We ran r²SCAN+rVV10 on initially bare AlN(10-10), after replacing 6.5 N per nm² by 3 F each (0.93 nm² cell) (remark: a rebuilt layer, which a real surface needn't reach) and found that its change in vacuum level on surface modification, aligned to the potential in the slab interior is 1.96 eV. When α-cristobalite SiO2(101) with 4.9 single silanols per nm², after adsorbing 0.6 HCl per nm² (1.63 nm² cell) is calculated with r²SCAN+rVV10, the change in vacuum level on surface modification, aligned to the potential in the slab interior is -0.01 eV. When structurally rearranged NH2- and NH-functionalized amorphous Si3N4 with chlorine in place of 1.7 NH2 groups per square nanometer (A = 1.16 nm² per surface cell) is calculated with HSE06//r²SCAN+rVV10 (remark: one patch of a glass that a learned potential made), the change in vacuum level on surface modification, aligned to the potential in the slab interior is 0.56 eV. We ran HSE06//r²SCAN+rVV10 on 2D monolayer MoS2 with substituted S sites at an areal density of 11.5 nm⁻² (2 O per site) (A = 1.40 nm² per surface cell) (remark: a rebuilt layer, which a real surface needn't reach) and found that its change in vacuum level on surface modification, aligned to the potential in the slab interior is 0.65 eV.